First-principles data

Q: What does r2SCAN give for hexagonal intermetallic Zr3Cu4Ga2 (P-62m, No. 189)?
A: The DOS within ~0.2 eV of E_F is 0.534 states/eV per atom.